crystal, case, theory, remark, phonon frequency at the scattering resonance [THz]
4H-silicon carbide, "La substitutional on Si (La_Si), 4H polytype, quasicubic silicon site, -1 charge state", HSE06 (partly with r²SCAN force constants) + T-matrix, "not checked against measurements; the defect's scattering is probably a little low; a weak resonance can come from the cell's size; from a small supercell, whose images affect the defect strongly", 2.8